Computed values

When NiCo4Pd [P3m1] is calculated with r2SCAN meta-GGA, the net magnetization is 1.41 Bohr magnetons per atom.

We ran DFT (PBEsol) on Mn2ThSi2 [I4/mmm] (up-up-down magnetic order) and found that its net magnetization is 0.24 Bohr magnetons per atom.